DFT results

Formula  Symmetry  System  Theory  Remark  Smallest-magnitude principal value of the ⁶⁹Ga hyperfine tensor [MHz]  ⁶⁹Ga A-tensor eigenvalue of intermediate magnitude [MHz]  ⁶⁹Ga principal hyperfine coupling constant (largest in magnitude) [MHz]
β-Ga₂O₃  -  complex formed by a fluorine dopant on an oxygen site and a zinc dopant on a gallium site, charge +1, spin 1/2, on the Ga site with 4 O at a mean 1.84 Å and the O site with 3 Ga at a mean 1.91 Å, about C1 symmetry, nucleus: Ga with 4 O at 1.82 to 1.88 Å, 3.28 Å from the atom with the most spin  HSE06  the isotropic part lacks core polarization  -30.7  -31.7  -32.6
wurtzite GaN  #186  complex formed by an arsenic dopant on a nitrogen site and an iron dopant on a gallium site, charge -1, spin 2, about C1 symmetry, nucleus: Ga with 4 N at 1.90 to 1.96 Å, 3.23 Å from the atom with the most spin  HSE06  the isotropic part lacks core polarization  10.8  11.5  13.5
3C-GaP  -  complex formed by an oxygen dopant on a phosphorus site and a zinc dopant on a gallium site, charge -1, spin 1/2, about Cs symmetry, nucleus: Ga with 4 P at 2.36 to 2.37 Å, 3.94 Å from the atom with the most spin  HSE06  this charge is never the stable one; the isotropic part lacks core polarization  110  112  126